Computed values

## SiH4 [I-43m]
r²SCAN+D4 results
atomic volume: 13.5 A^3/atom

## double perovskite Cs2BiCuCl6
r²SCAN+rVV10 results
atomic volume: 28.2 A^3/atom

## GeAs2O4F2 [C2/c]
PBE results
atomic volume: 18.9 A^3/atom

## SrAg2Zn2 [I4/mmm]
r²SCAN results
atomic volume: 21.6 A^3/atom

## CsFe2(PO4)2 [I-4]
r²SCAN results
atomic volume: 19.4 A^3/atom

## AcSCl [Pca21]
r²SCAN results
atomic volume: 31.1 A^3/atom

## barium gallate (BaGa2O4) [Ima2]
r²SCAN+U results
atomic volume: 15.4 A^3/atom

## HoTh2As3 [I4/mmm]
r²SCAN results
atomic volume: 26.3 A^3/atom